When Sc2SiTe (R-3m) is calculated with r2SCAN, the calculated band-gap energy (incl. SOC) is 0.00 eV.